DFT results

When Zn$_2$SSe [No. 122] (-0.5% (110) biaxial strain) is calculated with Stillinger-Weber (force field), the E$_{strained}$ − E$_{unstrained}$ is 0.496 meV/atom and the average in-plane normal stress (+ tensile, − compressive) is -0.746 GPa.
We ran MS-PBEl on CoPS [No. 31] (uniaxial strain ε = -1% along [100]) and found that its volume per atom is 13.4 Å³ per atom.
When BaGaSi [No. 187] is calculated with DFT (PBEsol), the ΔE$_f$ is -0.51 eV atom⁻¹.
We ran r2SCAN meta-GGA on Pd$_3$Cu$_5$ [No. 65] (uniaxial strain ε = +1.6% along [001]) and found that its density of states within about 0.2 eV of the Fermi energy is 0.362 states/eV per atom, its E$_{strained}$ − E$_{unstrained}$ is 0.548 meV/atom and its uniaxial stress σ (positive in tension) is 0.863 GPa.